Relaxed structures from a DFT study of a Ge vacancy near the interface of GeO2 on Ge(001)

They can include metastable forms and reference structures, such as a clean host or a free molecule. Learned potentials proposed many of the starting structures, and made any amorphous part.

A periodic cell (Ge123H6O63, charge -4), relaxed in r2SCAN:
192
Lattice="11.3532 0 0 0 11.3532 0 0.4811 -0.3806 28.5721" pbc="T T T"
O 5.012 4.817 0.133
H 4.372 9.308 0.095
O 5.78 0.577 0.558
O 3.164 2.823 0.832
O 8.566 8.227 0.796
H 11.131 5.416 1.007
Ge 7.2 1.366 1.331
Ge 2.028 7.439 1.302
Ge 9.758 9.461 1.347
Ge 1.983 1.646 1.491
Ge 3.867 9.174 1.519
Ge 4.274 4.026 1.553
Ge 10.186 4.354 1.569
Ge 7.452 7.12 1.712
Ge 0.192 8.386 2.689
Ge 8.593 11.186 2.677
Ge 0.187 2.746 2.799
Ge 2.932 5.63 2.782
Ge 3.065 11.174 2.753
Ge 5.909 2.779 2.868
Ge 5.726 8.36 2.901
Ge 8.748 5.595 3.067
Ge 10.066 1.259 4.125
Ge 4.487 1.249 4.213
Ge 1.557 4.192 4.247
Ge 1.52 9.872 4.189
Ge 7.184 9.857 4.219
Ge 4.385 6.9 4.319
Ge 10.22 7.049 4.316
Ge 7.258 4.166 4.355
Ge 3.019 2.707 5.59
Ge 8.712 2.692 5.647
Ge 2.951 8.411 5.635
Ge 8.66 8.45 5.622
Ge 0.109 11.255 5.636
Ge 0.21 5.588 5.737
Ge 5.843 11.239 5.718
Ge 5.814 5.541 5.761
Ge 1.568 1.317 7.036
Ge 7.287 1.303 7.101
Ge 4.392 4.096 7.112
Ge 10.107 4.145 7.082
Ge 7.251 7.029 7.081
Ge 4.388 9.803 7.088
Ge 10.065 9.837 7.083
Ge 1.607 7 7.154
Ge 8.675 -0.107 8.538
Ge 5.848 2.702 8.509
Ge 0.205 2.76 8.498
Ge 8.691 5.606 8.468
Ge 5.776 8.367 8.54
Ge 11.483 8.424 8.516
Ge 2.936 11.205 8.484
Ge 3.03 5.553 8.556
Ge 4.385 1.271 9.878
Ge 10.131 1.337 9.901
Ge 7.277 4.18 9.866
Ge 7.216 9.817 9.926
Ge 1.546 4.199 9.989
Ge 10.141 6.935 9.959
Ge 1.62 9.727 9.977
Ge 4.318 7.025 10.054
Ge 0.191 -0.131 11.268
Ge 3.038 2.738 11.315
Ge 8.739 2.822 11.269
Ge 5.823 5.537 11.299
Ge 8.687 8.404 11.308
Ge 5.723 11.181 11.331
Ge 0.463 5.867 11.507
Ge 2.505 8.03 11.676
Ge 7.182 1.405 12.538
Ge 10.223 4.257 12.649
Ge 1.643 1.249 12.71
Ge 7.231 6.971 12.711
Ge 4.237 9.694 12.696
Ge 10.155 9.816 12.726
Ge 4.386 4.2 12.801
Ge 2.768 5.786 13.827
Ge 8.615 -0.008 13.852
Ge 0.491 8.342 13.858
Ge 0.246 2.72 14.045
Ge 5.87 2.742 14.122
Ge 8.741 5.62 14.1
Ge 5.745 8.36 14.126
Ge 3.036 -0.135 14.255
Ge 10.097 1.257 15.318
Ge 7.348 9.825 15.257
Ge 1.717 4.166 15.393
Ge 10.332 7.006 15.385
Ge 7.299 4.2 15.52
Ge 4.219 6.932 15.533
Ge 4.561 1.261 15.629
Ge 1.551 9.764 15.657
Ge 9.258 8.923 16.466
Ge 9.004 2.92 16.722
Ge 10.927 10.77 16.672
Ge 11.407 5.277 16.773
Ge 5.634 5.455 16.841
Ge 3.356 3.045 16.869
Ge 6.071 11.094 16.857
Ge 2.959 8.371 17.195
O 10.15 4.124 17.311
O 4.531 4.225 17.543
H 6.937 0.555 17.819
H 0.628 5.7 18.112
O 8.457 8.757 18.092
O 6.403 6.369 18.198
O 10.802 0.189 18.322
O 8.51 2.174 18.288
Ge 4.706 9.691 18.303
O 2.532 2.487 18.375
O 2.153 7.455 18.609
O 3.965 11.056 19.208
O 10.704 7.474 19.391
O 6.727 3.856 19.546
Ge 9.212 8.395 19.607
O 5.499 8.732 19.614
Ge 6.372 7.223 19.71
O 1.108 9.756 19.723
Ge 8.257 3.004 19.774
Ge 0.989 8.014 19.781
Ge 11.062 10.803 19.857
Ge 2.626 2.971 20.029
O 9.61 4.02 20.204
O 3.834 4.201 20.334
O 7.968 7.497 20.432
O 1.138 3.748 20.508
O 9.698 9.86 20.463
Ge 5.516 4.416 20.69
Ge 3.978 0.211 20.849
O 11.497 0.728 20.947
O 5.698 6.134 20.949
O 2.911 1.572 21.048
O 8.046 1.889 21.117
Ge 10.954 3.886 21.299
O 5.605 0.645 21.351
O 1.273 7.583 21.471
O 3.487 10.239 21.878
Ge 6.576 1.901 22.064
O 10.886 5.407 22.118
O 5.88 3.506 22.156
Ge 11.232 1.085 22.625
O 10.673 2.734 22.583
O 5.694 8.435 22.569
Ge 0.435 6.732 22.75
O 10.06 -0.029 23.235
Ge 4.412 9.508 23.151
O 3.388 2.836 23.622
O 10.462 7.562 23.605
O 1.277 0.97 23.68
O 6.983 1.52 23.711
O 7.711 6.428 23.674
Ge 6.117 7.178 23.74
O 4.673 6.141 23.917
O 1.709 6.241 23.857
H 3.873 3.58 23.998
O 3.224 8.623 24.081
O 5.011 10.816 24.154
Ge 3.185 6.932 24.523
Ge 6.55 0.105 24.626
Ge 2.075 2.231 24.594
Ge 9.243 6.729 24.583
O 7.912 10.356 24.596
Ge 9.508 -0.273 24.881
O 0.951 3.532 24.87
O 10.01 5.235 25.086
O 6.024 8.202 25.173
O 10.446 9.796 25.573
H 9.474 0.992 25.712
O 2.771 1.535 26.038
Ge 11.21 4.311 25.976
O 8.732 7.628 26.009
O 3.092 6.678 26.246
O 6.414 0.681 26.273
Ge 7.089 7.997 26.532
O 1.667 10.232 26.457
O 10.355 3.012 26.795
O 0.479 7.734 26.8
Ge 11.518 9.442 26.884
Ge 2.644 0.162 27.101
O 0.841 5.119 27.176
O 6.404 6.602 27.309
Ge 1.741 6.639 27.415
O 4.194 10.759 27.407
O 6.922 9.469 27.461
Ge 5.932 10.939 27.544
O 8.123 4.368 27.677
Ge 9.355 3.232 28.246
O 10.819 9.88 28.424
O 1.792 0.642 28.541
O 8.585 1.659 28.515
Ge 6.953 5.414 28.496

A periodic cell (Ge123H6O63, charge -4), relaxed in r2SCAN:
192
Lattice="11.3532 0 0 0 11.3532 0 0.4811 -0.3806 28.5721" pbc="T T T"
O 5.023 4.822 0.125
H 4.371 9.317 0.084
O 5.787 0.59 0.561
O 3.172 2.832 0.825
O 8.575 8.235 0.792
H 11.136 5.426 1.007
Ge 7.21 1.377 1.334
Ge 2.039 7.452 1.306
Ge 9.764 9.473 1.345
Ge 1.99 1.658 1.489
Ge 4.284 4.034 1.546
Ge 3.875 9.188 1.512
Ge 10.192 4.365 1.572
Ge 7.46 7.133 1.713
Ge 0.2 8.399 2.688
Ge 8.599 11.194 2.678
Ge 0.195 2.759 2.801
Ge 2.945 5.64 2.777
Ge 3.07 11.185 2.751
Ge 5.916 2.788 2.867
Ge 5.732 8.374 2.897
Ge 8.755 5.607 3.07
Ge 10.078 1.263 4.123
Ge 4.496 1.257 4.214
Ge 1.568 4.208 4.243
Ge 1.533 9.879 4.191
Ge 7.191 9.864 4.219
Ge 4.398 6.913 4.317
Ge 10.233 7.058 4.317
Ge 7.266 4.172 4.354
Ge 3.031 2.726 5.587
Ge 8.717 2.691 5.642
Ge 2.967 8.422 5.642
Ge 8.678 8.461 5.617
Ge 0.117 11.26 5.637
Ge 0.23 5.605 5.742
Ge 5.842 11.238 5.721
Ge 5.823 5.547 5.761
Ge 1.592 1.319 7.025
Ge 7.287 1.306 7.096
Ge 4.389 4.12 7.122
Ge 10.118 4.149 7.067
Ge 7.258 7.048 7.072
Ge 4.394 9.812 7.11
Ge 10.082 9.836 7.091
Ge 1.621 7.018 7.166
Ge 8.689 5.6 8.445
Ge 8.676 -0.11 8.53
Ge 0.202 2.745 8.476
Ge 5.845 2.706 8.5
Ge 0.211 8.493 8.543
Ge 2.901 11.185 8.504
Ge 3.091 5.63 8.583
Ge 5.762 8.337 8.553
Ge 4.393 1.255 9.862
Ge 10.143 1.317 9.897
Ge 1.591 4.183 9.917
Ge 7.287 4.172 9.852
Ge 10.127 6.987 9.883
Ge 7.204 9.822 9.911
Ge 1.785 9.619 10.118
Ge 4.256 7.151 10.189
Ge 5.837 5.565 11.241
Ge 0.244 11.192 11.218
Ge 3.034 2.722 11.3
Ge 8.729 2.792 11.252
Ge 8.673 8.399 11.294
Ge 5.691 11.148 11.349
Ge 0.277 5.695 11.358
Ge 1.969 7.387 12.281
Ge 7.174 1.375 12.521
Ge 4.089 9.537 12.501
Ge 1.635 1.236 12.7
Ge 4.442 4.178 12.73
Ge 10.163 4.206 12.689
Ge 7.225 6.963 12.706
Ge 10.155 9.832 12.669
Ge 8.623 -0.02 13.845
Ge 2.934 5.709 13.942
Ge 0.246 2.704 14.04
Ge 0.338 8.366 13.991
Ge 5.725 8.414 14.04
Ge 5.863 2.719 14.115
Ge 8.709 5.614 14.111
Ge 3.06 -0.189 14.17
Ge 7.315 9.834 15.238
Ge 10.09 1.251 15.319
Ge 1.674 4.17 15.402
Ge 7.287 4.175 15.521
Ge 10.245 6.986 15.463
Ge 4.511 1.246 15.592
Ge 4.298 7.001 15.552
Ge 1.564 9.79 15.652
Ge 9.197 8.941 16.491
Ge 8.992 2.901 16.729
Ge 10.913 10.759 16.671
Ge 11.384 5.278 16.807
Ge 5.649 5.453 16.838
Ge 6.044 11.118 16.831
Ge 3.354 3.054 16.851
Ge 2.951 8.382 17.196
O 10.15 4.095 17.318
O 4.526 4.236 17.529
H 6.913 0.579 17.791
H 0.618 5.673 18.149
O 8.425 8.801 18.126
O 6.426 6.371 18.187
O 10.815 0.174 18.318
O 8.51 2.159 18.3
Ge 4.704 9.704 18.294
O 2.513 2.508 18.352
O 2.14 7.451 18.598
O 3.963 11.064 19.205
O 10.693 7.492 19.375
O 6.725 3.855 19.539
Ge 9.203 8.409 19.623
O 5.497 8.734 19.597
Ge 6.371 7.227 19.7
O 1.114 9.756 19.729
Ge 8.254 3.006 19.779
Ge 0.984 8.013 19.778
Ge 11.069 10.803 19.863
Ge 2.617 2.975 20.012
O 9.604 4.028 20.202
O 3.831 4.197 20.315
O 7.962 7.498 20.437
O 1.13 3.754 20.492
O 9.705 9.866 20.48
Ge 5.51 4.418 20.68
Ge 3.976 0.219 20.847
O 11.492 0.739 20.942
O 5.682 6.138 20.927
O 2.898 1.575 21.028
O 8.045 1.9 21.128
O 5.601 0.665 21.341
Ge 10.952 3.893 21.296
O 1.268 7.578 21.464
O 3.492 10.245 21.876
Ge 6.571 1.913 22.069
O 10.888 5.412 22.116
O 5.876 3.52 22.152
Ge 11.234 1.093 22.623
O 10.673 2.741 22.58
O 5.696 8.438 22.572
Ge 0.436 6.735 22.754
O 10.063 -0.018 23.234
Ge 4.416 9.516 23.152
O 3.384 2.848 23.609
O 10.462 7.569 23.602
O 1.283 0.98 23.672
O 6.976 1.533 23.714
O 7.713 6.438 23.683
Ge 6.121 7.191 23.754
O 4.676 6.154 23.929
O 1.713 6.252 23.859
H 3.882 3.58 23.991
O 3.225 8.634 24.08
O 5.018 10.828 24.145
Ge 3.187 6.945 24.531
Ge 6.555 0.113 24.63
Ge 2.078 2.239 24.59
Ge 9.248 6.738 24.589
O 7.919 10.367 24.594
Ge 9.517 -0.267 24.883
O 0.953 3.539 24.868
O 10.022 5.248 25.088
O 6.033 8.221 25.18
O 10.462 9.802 25.565
H 9.485 0.997 25.717
O 2.78 1.542 26.029
Ge 11.219 4.319 25.981
O 8.74 7.644 26.011
O 6.421 0.689 26.275
O 3.096 6.697 26.255
Ge 7.097 8.009 26.54
O 1.675 10.241 26.456
O 10.364 3.021 26.797
O 0.487 7.744 26.812
Ge 11.526 9.453 26.886
Ge 2.651 0.173 27.1
O 0.855 5.127 27.175
O 6.413 6.609 27.306
Ge 1.747 6.649 27.429
O 4.202 10.771 27.402
O 6.934 9.482 27.466
Ge 5.939 10.95 27.55
O 8.134 4.38 27.673
Ge 9.362 3.242 28.25
O 10.818 9.897 28.419
O 1.797 0.657 28.536
O 8.589 1.67 28.513
Ge 6.963 5.422 28.497

A periodic cell (Ge123H6O63, charge -4), relaxed in r2SCAN:
192
Lattice="11.3532 0 0 0 11.3532 0 0.4811 -0.3806 28.5721" pbc="T T T"
O 5.01 4.814 0.119
H 4.345 9.298 0.082
O 5.782 0.582 0.557
O 3.169 2.816 0.819
O 8.559 8.226 0.785
H 11.127 5.43 1.007
Ge 7.205 1.368 1.331
Ge 2.025 7.434 1.317
Ge 9.749 9.462 1.339
Ge 1.98 1.648 1.482
Ge 4.277 4.02 1.542
Ge 3.859 9.172 1.513
Ge 10.186 4.363 1.57
Ge 7.448 7.12 1.707
Ge 0.183 8.391 2.688
Ge 8.597 11.189 2.674
Ge 0.184 2.746 2.792
Ge 2.937 5.621 2.78
Ge 3.05 11.17 2.752
Ge 5.916 2.783 2.863
Ge 5.719 8.356 2.9
Ge 8.741 5.595 3.067
Ge 10.069 1.261 4.126
Ge 4.489 1.25 4.201
Ge 1.552 4.191 4.244
Ge 1.514 9.867 4.192
Ge 7.188 9.856 4.209
Ge 4.382 6.896 4.319
Ge 10.219 7.042 4.316
Ge 7.26 4.162 4.361
Ge 3.023 2.71 5.586
Ge 2.935 8.393 5.637
Ge 8.671 8.457 5.62
Ge 0.106 11.252 5.635
Ge 8.729 2.703 5.655
Ge 0.2 5.576 5.745
Ge 5.854 11.249 5.704
Ge 5.809 5.537 5.761
Ge 1.55 1.341 7.024
Ge 7.294 1.312 7.095
Ge 4.377 4.106 7.12
Ge 10.11 4.142 7.123
Ge 7.279 7.008 7.064
Ge 4.388 9.805 7.052
Ge 10.077 9.83 7.097
Ge 1.592 6.987 7.169
Ge 2.957 11.239 8.432
Ge 8.688 -0.096 8.532
Ge 5.855 2.717 8.499
Ge 0.265 2.807 8.547
Ge 8.741 5.658 8.509
Ge 11.41 8.332 8.549
Ge 5.823 8.397 8.48
Ge 2.929 5.473 8.588
Ge 4.395 1.279 9.859
Ge 10.137 1.358 9.897
Ge 7.306 4.181 9.853
Ge 4.399 6.966 9.898
Ge 1.573 9.778 9.851
Ge 7.237 9.819 9.912
Ge 1.377 4.333 10.214
Ge 10.278 6.765 10.158
Ge 2.992 2.735 11.245
Ge 8.692 8.35 11.241
Ge 0.193 -0.135 11.27
Ge 5.771 -0.131 11.294
Ge 8.803 2.887 11.309
Ge 5.844 5.54 11.289
Ge 2.887 8.301 11.331
Ge 1.219 6.644 12.317
Ge 10.434 4.484 12.439
Ge 7.229 1.434 12.52
Ge 1.637 1.263 12.7
Ge 4.399 4.136 12.724
Ge 7.244 6.973 12.706
Ge 4.33 9.778 12.719
Ge 10.109 9.791 12.667
Ge 8.623 -0.016 13.847
Ge 11.533 2.75 13.956
Ge 8.741 5.545 14.026
Ge 2.865 5.625 13.954
Ge 0.25 8.289 13.995
Ge 5.861 2.721 14.114
Ge 5.76 8.351 14.114
Ge 2.983 -0.148 14.235
Ge 10.106 1.261 15.297
Ge 7.32 9.847 15.257
Ge 1.631 4.094 15.419
Ge 7.294 4.183 15.498
Ge 10.151 6.948 15.481
Ge 4.233 6.96 15.541
Ge 4.514 1.25 15.606
Ge 1.525 9.713 15.637
Ge 9.176 8.922 16.513
Ge 8.982 2.888 16.713
Ge 10.89 10.745 16.652
Ge 11.352 5.259 16.802
Ge 5.629 5.427 16.825
Ge 6.029 11.11 16.848
Ge 3.327 3.034 16.864
Ge 2.934 8.358 17.202
O 10.128 4.076 17.338
O 4.508 4.213 17.529
H 6.887 0.576 17.813
H 0.595 5.664 18.138
O 8.393 8.828 18.147
O 6.372 6.389 18.168
O 10.822 0.146 18.308
O 8.493 2.14 18.285
Ge 4.687 9.686 18.301
O 2.519 2.464 18.371
O 2.119 7.431 18.598
O 3.939 11.044 19.208
O 10.669 7.489 19.372
O 6.73 3.858 19.53
Ge 9.181 8.409 19.632
O 5.476 8.726 19.612
Ge 6.35 7.216 19.697
O 1.108 9.735 19.741
Ge 8.252 2.989 19.763
Ge 0.964 7.994 19.778
Ge 11.065 10.787 19.859
Ge 2.613 2.952 20.026
O 9.603 4.006 20.2
O 3.83 4.175 20.316
O 7.944 7.483 20.434
O 1.13 3.739 20.504
O 9.699 9.86 20.49
Ge 5.509 4.401 20.674
Ge 3.967 0.199 20.85
O 11.488 0.728 20.934
O 5.67 6.122 20.924
O 2.894 1.555 21.048
O 8.038 1.878 21.108
O 5.597 0.643 21.332
Ge 10.946 3.873 21.298
O 1.256 7.55 21.461
O 3.487 10.225 21.88
Ge 6.57 1.89 22.057
O 5.877 3.498 22.142
O 10.878 5.39 22.124
Ge 11.232 1.075 22.618
O 10.667 2.721 22.582
O 5.691 8.418 22.573
Ge 0.427 6.714 22.757
O 10.064 -0.042 23.228
Ge 4.414 9.497 23.153
O 3.382 2.837 23.61
O 10.455 7.553 23.602
O 1.278 0.966 23.672
O 6.981 1.51 23.701
O 7.708 6.418 23.691
Ge 6.117 7.173 23.758
O 4.671 6.138 23.936
O 1.706 6.239 23.865
H 3.876 3.571 23.992
O 3.224 8.619 24.085
O 5.019 10.811 24.142
Ge 3.182 6.93 24.535
Ge 6.557 0.096 24.624
Ge 2.075 2.226 24.588
Ge 9.244 6.724 24.594
O 7.92 10.349 24.594
Ge 9.52 -0.286 24.878
O 0.954 3.528 24.873
O 10.025 5.239 25.099
O 6.03 8.211 25.179
O 10.466 9.784 25.56
H 9.489 0.979 25.711
O 2.778 1.522 26.023
Ge 11.223 4.309 25.987
O 8.737 7.635 26.014
O 6.424 0.676 26.268
O 3.093 6.689 26.26
Ge 7.093 7.998 26.541
O 1.678 10.216 26.46
O 10.364 3.013 26.8
O 0.48 7.727 26.828
Ge 11.522 9.438 26.888
Ge 2.65 0.155 27.096
O 0.864 5.113 27.182
O 6.407 6.595 27.299
Ge 1.748 6.639 27.436
O 4.202 10.758 27.398
O 6.926 9.468 27.471
Ge 5.939 10.94 27.545
O 8.124 4.365 27.671
Ge 9.357 3.234 28.25
O 10.806 9.888 28.415
O 1.793 0.642 28.529
O 8.589 1.66 28.512
Ge 6.953 5.409 28.492

A periodic cell (Ge123H6O63, charge -3, net moment 1 μB), relaxed in r2SCAN:
192
Lattice="11.3532 0 0 0 11.3532 0 0.4811 -0.3806 28.5721" pbc="T T T"
O 5.024 4.82 0.117
H 4.371 9.305 0.076
O 5.793 0.584 0.564
O 3.173 2.828 0.823
O 8.579 8.232 0.79
H 11.144 5.423 1.011
Ge 7.216 1.373 1.324
Ge 2.041 7.445 1.299
Ge 9.767 9.471 1.334
Ge 1.99 1.652 1.474
Ge 4.288 4.029 1.535
Ge 3.879 9.18 1.504
Ge 10.194 4.359 1.559
Ge 7.461 7.124 1.697
Ge 0.203 8.396 2.676
Ge 3.071 11.179 2.738
Ge 8.606 11.191 2.668
Ge 0.196 2.751 2.787
Ge 2.949 5.635 2.768
Ge 5.921 2.786 2.854
Ge 5.738 8.366 2.888
Ge 8.755 5.599 3.055
Ge 10.079 1.261 4.114
Ge 4.502 1.254 4.195
Ge 1.567 4.2 4.228
Ge 1.534 9.876 4.178
Ge 7.197 9.863 4.205
Ge 7.268 4.168 4.343
Ge 4.4 6.91 4.307
Ge 10.233 7.049 4.298
Ge 3.033 2.72 5.571
Ge 8.719 2.689 5.633
Ge 2.968 8.421 5.627
Ge 8.686 8.457 5.605
Ge 0.12 11.255 5.626
Ge 5.824 5.544 5.748
Ge 0.223 5.592 5.722
Ge 5.855 11.245 5.701
Ge 1.587 1.32 7.012
Ge 7.296 1.305 7.09
Ge 4.399 4.106 7.104
Ge 10.118 4.141 7.06
Ge 1.617 7.003 7.133
Ge 7.271 7.036 7.053
Ge 4.408 9.817 7.076
Ge 10.084 9.839 7.083
Ge 8.692 5.596 8.443
Ge 8.68 -0.115 8.531
Ge 0.205 2.742 8.475
Ge 5.847 2.702 8.497
Ge 5.788 8.36 8.519
Ge 0.201 8.457 8.522
Ge 2.936 11.202 8.477
Ge 3.07 5.606 8.552
Ge 7.269 4.186 9.845
Ge 4.402 1.26 9.869
Ge 10.151 1.309 9.893
Ge 1.584 4.182 9.921
Ge 10.123 6.977 9.89
Ge 7.204 9.829 9.916
Ge 1.769 9.646 10.037
Ge 4.262 7.154 10.085
Ge 3.03 2.723 11.298
Ge 8.717 2.796 11.266
Ge 5.817 5.595 11.265
Ge 8.672 8.401 11.293
Ge 0.257 11.185 11.264
Ge 0.273 5.692 11.371
Ge 5.686 11.146 11.36
Ge 1.951 7.381 12.31
Ge 7.172 1.371 12.523
Ge 4.071 9.551 12.515
Ge 1.649 1.243 12.719
Ge 4.43 4.182 12.731
Ge 10.155 4.206 12.694
Ge 7.221 6.983 12.714
Ge 10.155 9.813 12.683
Ge 8.624 -0.019 13.857
Ge 2.926 5.704 13.966
Ge 0.332 8.352 14.02
Ge 0.237 2.706 14.053
Ge 5.862 2.723 14.122
Ge 8.699 5.614 14.12
Ge 5.716 8.424 14.052
Ge 3.061 -0.181 14.198
Ge 7.303 9.846 15.249
Ge 10.082 1.256 15.329
Ge 1.66 4.172 15.418
Ge 7.277 4.18 15.527
Ge 10.227 6.985 15.482
Ge 4.509 1.259 15.608
Ge 4.286 7.014 15.561
Ge 1.558 9.793 15.666
Ge 9.18 8.945 16.505
Ge 8.977 2.901 16.741
Ge 10.9 10.764 16.68
Ge 6.039 -0.221 16.848
Ge 11.369 5.28 16.826
Ge 5.642 5.464 16.847
Ge 3.345 3.063 16.869
Ge 2.947 8.393 17.215
O 10.138 4.093 17.322
O 4.518 4.249 17.531
H 6.919 0.589 17.8
O 8.417 8.807 18.137
H 0.606 5.67 18.166
O 6.413 6.394 18.182
O 10.816 0.17 18.323
O 8.499 2.16 18.306
Ge 4.702 9.714 18.314
O 2.506 2.514 18.361
O 2.129 7.452 18.595
O 3.96 11.075 19.213
O 10.69 7.498 19.368
O 6.734 3.873 19.542
Ge 9.2 8.411 19.633
O 5.499 8.744 19.606
Ge 6.367 7.232 19.71
O 1.114 9.755 19.727
Ge 8.256 3.011 19.789
Ge 0.979 8.013 19.785
Ge 11.07 10.803 19.872
Ge 2.615 2.978 20.027
O 9.616 4.024 20.197
O 3.839 4.191 20.312
O 7.961 7.494 20.441
O 1.135 3.767 20.503
O 9.704 9.868 20.486
Ge 5.514 4.42 20.688
Ge 3.975 0.225 20.86
O 11.489 0.745 20.943
O 5.673 6.143 20.928
O 2.887 1.573 21.036
O 8.045 1.903 21.133
O 5.6 0.678 21.338
Ge 10.954 3.896 21.305
O 1.267 7.575 21.466
O 3.496 10.243 21.878
Ge 6.573 1.917 22.078
O 10.883 5.417 22.121
O 5.884 3.527 22.159
Ge 11.233 1.094 22.628
O 10.675 2.744 22.587
O 5.697 8.435 22.573
Ge 0.435 6.736 22.762
O 10.063 -0.021 23.234
Ge 4.42 9.514 23.156
O 3.395 2.836 23.604
O 10.463 7.573 23.607
O 1.282 0.979 23.676
O 6.982 1.532 23.72
O 7.715 6.437 23.689
Ge 6.123 7.19 23.758
O 4.678 6.154 23.937
O 1.712 6.256 23.868
H 3.894 3.57 23.982
O 3.228 8.636 24.085
O 5.021 10.829 24.145
Ge 3.189 6.947 24.535
Ge 6.559 0.111 24.632
Ge 2.087 2.237 24.587
Ge 9.251 6.739 24.593
O 7.922 10.364 24.601
Ge 9.522 -0.272 24.884
O 0.973 3.547 24.869
O 10.033 5.252 25.094
O 6.035 8.226 25.18
O 10.47 9.797 25.562
H 9.493 0.991 25.721
O 2.787 1.534 26.025
Ge 11.231 4.32 25.977
O 8.743 7.643 26.017
O 6.424 0.687 26.278
O 3.097 6.705 26.261
Ge 7.1 8.011 26.538
O 1.687 10.222 26.461
O 10.375 3.019 26.791
O 0.48 7.738 26.841
Ge 11.529 9.451 26.886
Ge 2.656 0.165 27.092
O 0.864 5.121 27.184
O 6.412 6.608 27.299
Ge 1.75 6.645 27.428
O 4.205 10.769 27.418
O 6.933 9.476 27.477
Ge 5.943 10.946 27.549
O 8.136 4.373 27.665
Ge 9.367 3.237 28.235
O 10.818 9.903 28.417
O 1.796 0.652 28.527
O 8.598 1.665 28.509
Ge 6.964 5.418 28.48
